First-principles data

near-interfacial V_O in an amorphous HfO2/In2O3 bilayer, both layers amorphous, interface 1, depth 4.1 Å into a-HfO2, 4 hafnium neighbors by TASK (remark: one site in one model; shallow levels aren't counted; the defect moves or rebonds away from this site; a lower structure may be missing) -> thermodynamically stable charge state for all Fermi levels in the gap of amorphous In2O3 2 e